First-principles data

Formula; Symmetry; System; Functional; Remark; Result
amorphous InGaZnO4 of low density (4.75 g/cm³); -; "In atom (neighbours O at 1.99, 2.02, 2.15 and 2.24 Å; nearest metal Ga at 2.90 Å; 2.22 Å from the defect) at an O vacancy (charge +2; the missing O was bonded to 2 In and 1 Ga; nearest metals In at 2.2 Å, Ga at 2.3 Å, Zn at 2.8 Å and In at 3.3 Å)"; LAK ΔSCF on r²SCAN geometries; "not checked against measurements; a learned potential made the glass; includes a lasting rearrangement of the glass; without the cell's charged background, about 0.2 eV higher per unit of positive charge"; In 3d BE shift vs. mean In BE of the defect-free film 0.65 eV
Mg-doped wurtzite Al₀.₇₅Sc₀.₂₅N with 6.25% cation substitution and compensating N vacancies on 2.08% of N sites; -; zero pressure, one Al₃₃Sc₁₂Mg₃N₄₇ SQS; r²SCAN+rVV10; -; "density 3.281 g/cm^3; effective polar phonon frequency perpendicular to the c axis 610 cm^-1; effective frequency of polar phonons polarised along c 484 cm^-1"
Ru(0001) (clean surface); -; "reaction Ru(C6H6)(chd) → C12H13Ru* + H* (by C-H scission; Ru(C6H6)(chd) = (benzene)(1,3-cyclohexadiene)ruthenium) at a full inhibitor layer of butanethiol (bound by BuSH → C4H9S* + ½ H2; 5.7 per nm²), less one molecule per cell,, 1.57 nm² surface unit cell"; optB88-vdW//r²SCAN+rVV10; "not checked against measurements; an unconfirmed saddle"; "E_TS relative to the separated reactants 0.93 eV; transition-state energy relative to the adsorbed state 1.78 eV; change in transition-state energy on inhibition, inhibited minus uninhibited, most favourable site on each surface 3.39 eV"
Li-P co-doped wurtzite GaN with 8.33% Li and 8.33% P on the cation sites; -; zero pressure, one Ga₄₀Li₄P₄N₄₈ SQS; LDA; the same calculation in r2SCAN+rVV10 missed its lab check; "high-frequency dielectric constant perpendicular to the c axis 5.72; electronic dielectric constant along [0001] 5.96"
polar orthorhombic (Pca21) HfO2 with Sr on 3.12% of the cation sites and compensating vacancies on 1.56% of the O sites; -; (111) film at -2% biaxial strain, one quasi-random Hf31SrO63 cell, single domain, axis 1 the long one and 3 along the polarization as counted from fluorite; PBEsol; not checked against measurements; "C11 413 GPa; C22 383 GPa; C33 371 GPa; C23 130 GPa; C13 134 GPa; C12 169 GPa"
wurtzite AlN with Sb on 4.17% of the cation sites; -; stress-free, one quasi-random Al46Sb2N48 cell, single domain; r²SCAN+rVV10; this method missed its lab check; "d33 3.9 pm/V; d31 -1.7 pm/V; d15 -1.8 pm/V; effective thin-film piezoelectric constant d33,f, clamped in plane, along c 2.94 pm/V"
an isolated pair of neutral Fe and Xe atoms; -; lowest electronic state found, head-on collision, by centre-of-mass energy; scalar-relativistic MP2; "not checked against measurements; less sure, as one determinant describes the pair poorly"; "minimum internuclear distance at a collision energy of 1 eV 2.486 angstrom; minimum internuclear distance at a collision energy of 100 eV 1.113 angstrom"
rutile TiO2; -; (100) film clamped to the lattice of RhO2, space group Pnn2, the ideal rutile cell's axes, single domain at 0 K and fixed strain; PBEsol; "the same calculation in r2SCAN+rVV10 missed its lab check; the cell is polar, so this may be a frozen ferroelectric's response; undoped rutile TiO2 comes out much too soft"; "directionally averaged static relative permittivity ε_r 93.6; out-of-plane static dielectric constant 114; static dielectric tensor component ε_aa 114; static relative permittivity along the b axis 95.9; static dielectric constant along c 71.3"
glassy AlOF; -; reaction Al(PMe3)* + PMe3(g) → Al(PMe3)2* at a top Al atom (originally bonded to 4 F and 2 O), 1.39 nm² cell of a rebuilt version of the surface; r²SCAN+rVV10; "not checked against measurements; a state may be metastable; one site of one small amorphous model"; reaction energy ΔE for taking up the ligand 0.21 eV
MoP; P6̄m2, No. 187; unsupported (101̄0) film with a thickness of 3.08 nm, made, 22 atomic layers thick, inequivalent surfaces, P termination on top, current in the [12̄10] direction at 300 K; r²SCAN; not checked against measurements; "G_ball/W (ΔE_F = -0.2 eV) 23.2 G₀/nm; G_ball/W (ΔE_F = -0.1 eV) 21.6 G₀/nm; G_ball/W (ΔE_F = +0.1 eV) 21.3 G₀/nm; G_ball/W (ΔE_F = +0.2 eV) 21.4 G₀/nm"
aqueous equilibrium [Cu(C2O4)(H2O)]⁻ + C2O4²⁻ ⇌ [Cu(C2O4)2]³⁻ + H2O; -; ligand, in any protonation state: oxalate; PBE0-D3(BJ)/SMD//B3LYP-D4 with no outer waters; "the same calculation in ωB97M-V/SMD missed its lab check; the method's mean absolute error on like measurements is 8.8 log units"; log10 of the association constant at 25 °C 2.8
Be-Ti co-doped wurtzite AlN with 8.33% Be and 8.33% Ti on the cation sites; -; zero pressure, one Al₄₀Be₄Ti₄N₄₈ SQS; r²SCAN+rVV10; -; piezoelectrically stiffened longitudinal sound velocity along the c axis 10.41 km s⁻¹
amorphous ZrSiO4; -; one He atom, at one cell's bottleneck, in a ring of 2 Zr, 4 Si and 6 O atoms, centred 1.8 Å from the nearest atom of the undisturbed glass, closest contact He to O 2.10 Å, at the transition state; r²SCAN+rVV10; a learned potential made the glass; "rigid-host harmonic ω_max of the guest 700 cm^-1; 2nd highest guest harmonic frequency in the frozen-host approximation 480 cm^-1"
monoclinic HfO2; P21/c; vacancy of O next to a vacancy of O, charge 0, on the O site with 4 Hf at 2.14 to 2.25 Å, atom: Hf with 5 O at 2.04 to 2.21 Å, 2.2 Å from the defect; r²SCAN; the vacancy's electrons may be shared out unevenly; "ground-state partial charge on hafnium from Bader analysis 1.85 e; change in Hf Bader charge relative to the perfect crystal -0.80 e"
molecule of N₂ occupying an interstice of the amorphous In₂O₃ network; -; vs. gas-phase N₂, Fermi level set to the CB edge, site by a void, relaxed structure for q = 0: N₂ molecule, zero metal coordination on each N; HSE06; "a learned potential made the glass; not checked against measurements; without dispersion; one site in one model"; formation energy in charge state 0 1.15 eV
alpha-Al₂O₃; -; Ru in an interstitial position, most stable configuration on the diffusion path; PBEsol; "a rival form or path lies close; not checked against measurements"; "relaxation volume of the defect with charge +1, electron chemical potential at the VBM 16.1 Å³; V_rel (q = +1, E_F = CBM) 24.3 Å³"
polar Pca2₁ phase of Hf₀.₂₅Zr₀.₇₅O₂ with 6.25 cat.% Ce; -; cell and ions relaxed to zero stress, single Zr₂₃Hf₇Ce₂O₆₄ SQS cell, single-domain state, 1 along the long axis, 3 along P measured from the fluorite phase; r²SCAN; not checked against measurements; "C44 85 GPa; C55 81 GPa; C66 117 GPa"
α-cristobalite SiO₂(101) surface with 4.9 single silanol groups per nm²; -; "C atom (in C5H5Mg; bonded to H, 2 C and Mg; one of 5 alike) of the adsorbed product of the step O-H* + MgCp2 → O-Mg(C5H5)* + CpH, areal coverage of 0.61 per square nanometer"; PBEsol ΔSCF on r²SCAN+rVV10 geometries; "its lab check passed, but had no case like this; the product may have lower forms"; C 1s BE (vs. E_vac of the adsorbate-free surface, one-point calibration to experiment) 289.68 eV
Mo₃Si(110) slab with one Pt atom substituted at the Mo site 4.1 Å below its Si-terminated surface; -; -; RPBE on rescaled rev-vdW-DF2 geometries; the same calculation in rev-vdW-DF2 missed its lab check on pure metals; reaction energy ΔE for host + Pt(s) → Pt-substituted host + Mo(s) 1.06 eV
F on O's site in amorphous Ga-Zn oxide (Ga:Zn = 1:1); -; at an O site originally bonded to Ga at 1.84 Å, Ga at 1.89 Å, Zn at 1.91 Å, Fermi level at the conduction band minimum, against ½F2 and ½O2; HSE06; "a learned potential made the glass; not checked against measurements; one site in one model; includes a lasting rearrangement of the glass"; "formation energy in charge state +1 0.04 eV; formation energy in charge state -1 0.18 eV"
H₂* → 2 H* on O-precovered Ir(111) (9.7 O/nm²); -; 1.03 nm² surface supercell; optB88-vdW//rev-vdW-DF2; "not checked against measurements; the layer rearranges into a higher form than its reference, and a lower one may exist; the search may have missed a lower arrangement of the layer"; energy change of the surface reaction, each species adsorbed on its own 0.12 eV
W-site Pd in free-standing 2H-WSe₂ single layer; -; -; dielectric-dependent range-separated hybrid r²SCAN; "a charge is only barely stable; such values missed their lab check"; "transition level ε(-/2-) measured from the VBM 2.56 eV; transition level ε(-/2-) measured down from the CBM 0.02 eV; absolute (-1/-2) transition level (vacuum level = 0) -3.21 eV"
gas-phase ion-pair dissociation e⁻ + CFI₃ → CFI₂⁺ + I⁻ + e⁻; -; -; CCSD(T)//ωB97X-D3(BJ); not checked against measurements; 0 K thermochemical limit for the reaction 6.50 eV
non-crystalline In–Ga–Zn oxide with [In]:[Ga]:[Zn] = 1:1:2; -; "Ga atom (bonded to 4 O; 2.56 Å from the defect) at interstitial H (charge -1; as a hydroxyl; nearest metals Zn at 2.3 Å, Zn at 2.4 Å, In at 2.5 Å, Ga at 2.6 Å and Ga at 2.8 Å)"; LAK on r²SCAN geometries; "such values missed their lab check; a learned potential made the glass; it may ionize in a larger cell; metals trap two of the electrons, and in HSE06 such forms are almost never as stable as charge +1"; ⁷¹Ga NMR quadrupolar coupling parameter C_Q 12.4 MHz
wurtzite AlN with Zn on 8.33% of the cation sites and Zr on 8.33% of the cation sites; -; stress-free, one quasi-random Al40Zn4Zr4N48 cell, single domain; r²SCAN+rVV10; not checked against measurements; "e33 1.76 C/m²; e31 -0.66 C/m²; e15 -0.33 C/m²; substrate-clamped piezoelectric coefficient (e31,f) -1.29 C/m²"
gas-phase dissociative electron attachment e⁻ + YCl2(NHMe) → YCl2⁻ + NHMe; -; -; ωB97M-V//ωB97X-D3(BJ); not checked against measurements; 0 K thermochemical limit for the reaction 2.45 eV
reaction TiCl₃(OH)(g) + e⁻ → TiCl₂(OH)⁻(g) + Cl(g); -; -; B2GP-PLYP-D3(BJ)//ωB97X-D3(BJ); "not checked against measurements; a structure keeps a stray imaginary mode"; 0 K thermochemical limit for the reaction 2.70 eV
gas-phase dissociation NtBu → tBu + N; -; parent molecule: tert-butylnitrene; r²SCAN-D4//ωB97X-D3(BJ); not checked against measurements; BDE at 0 K 2.95 eV
Mo(110) slab with an adatom; -; reaction Mo* + Hacac(g) → Mo(acac)* + 0.5 H2(g) at the added Mo atom (originally bonded to 4 Mo), surface unit cell of 1.75 nm²; r²SCAN+rVV10; "not checked against measurements; a state may be metastable"; reaction energy ΔE for taking up the ligand -2.94 eV
TiN(100) (clean surface); -; "reaction HexSH → C6H13S* + H* (by S-H scission, with the H going to the surface's N; HexSH = hexanethiol), 1.16 nm² surface unit cell"; r²SCAN+rVV10; this method missed its lab check on barriers; E_TS relative to the separated reactants -1.05 eV
the aqueous cleavage of the Si-O bond of C6H18O3Si3 (SMILES C[Si]1(C)O[Si](C)(C)[O:2][Si:1](C)(C)O1, between its mapped atoms) by water; -; 3 further explicit waters, in pure water, direct path with no adduct; ωB97M-V/SMD//B3LYP-D4; this method missed its lab check; "ΔG(separated reactants → reactant complex) at 25 °C 23.0 kJ mol⁻¹; Gibbs free energy of the transition state (Si–O formation, Si–O cleavage and 4 H transfers) relative to the separated reactants at 25 °C 142.4 kJ mol⁻¹; ΔG(separated reactants → product complex) at 25 °C 20.2 kJ mol⁻¹"
polar orthorhombic (Pca21) ZrO₂ with Ca on 3.12% of the cation sites and compensating vacancies on 1.56% of the O sites; -; biaxially strained (+2%) (001) film, one Zr₃₁CaO₆₃ special quasi-random supercell, monodomain state, direction 1 the long axis and direction 3 the polar axis, with P measured from fluorite; r²SCAN; not checked against measurements; "e33 -1.97 C/m²; e31 -3.17 C/m²; e32 -2.23 C/m²; e15 -0.59 C/m²; e24 0.49 C/m²"